First-principles data

With r²SCAN+rVV10, we obtain for Li₂NiTeO₆ in Pnn2 a computed band gap of 1.5 eV.